Simulation summary

| crystal | space group | system | method | remark | result |
|---|---|---|---|---|---|
| GeSi3C3Sn | #156 | P = 4.5 GPa | r²SCAN+rVV10 | - | density of states within about 0.2 eV of the Fermi level 0.197 states/eV per atom |
| W2NiCuAl4 | #123 | (001) biaxial strain, ε = +0.8% | GGA-PBEsol | - | density of states within about 0.2 eV of the Fermi level 0.747 states/eV per atom; energy relative to the unstrained cell 0.866 meV/atom; mean in-plane stress, positive in tension 1.623 GPa |
| MoPtSe2Te2 | - | isolated sheet | r²SCAN | doubtful: a missing or small moment may come from starting with too little spin, or none | density of states within about 0.2 eV of the Fermi level 0.569 states/eV per atom |
| ordered Sn0.4Si0.6 | #44 | +2.25% [100]/[001] shear strain | PBE+D3(BJ) | - | density of states within about 0.2 eV of the Fermi level 0.064 states/eV per atom |
| Pd3Au3Al2 | #166 | lattice fixed to that of Pd3Au3Sn2 | GGA-PBE | - | density of states within about 0.2 eV of the Fermi level 0.386 states/eV per atom |
| MoPd2Co3Si3 | #38 | - | GGA-PBEsol | - | density of states within about 0.2 eV of the Fermi level 0.739 states/eV per atom |
| TiMoS3Se | #156 | under uniaxial strain of -1% in the [11-20] direction | PBE+D3(BJ) | - | density of states within about 0.2 eV of the Fermi level 0.196 states/eV per atom |
| CoAuCu | #156 | P = 5 GPa | rSCAN | - | density of states within about 0.2 eV of the Fermi level 0.582 states/eV per atom; largest spin moment on one atom 1.989 μB |
| ZrNiSi2 | P4/mmm | on the lattice of TiNiSi2 | GGA-PBEsol | - | density of states within about 0.2 eV of the Fermi level 0.395 states/eV per atom; largest spin moment on one atom 0.000 μB |
| MoCo2Al | #123 | - | r²SCAN | - | density of states within about 0.2 eV of the Fermi level 0.411 states/eV per atom; mean Fermi velocity 4.491 10⁵ m/s |
| ZnSn3S4 | #166 | - | GGA-PBE | - | density of states within about 0.2 eV of the Fermi level 0.040 states/eV per atom |
| CuZr | #221 | - | GGA-PBEsol | - | density of states within about 0.2 eV of the Fermi level 1.360 states/eV per atom |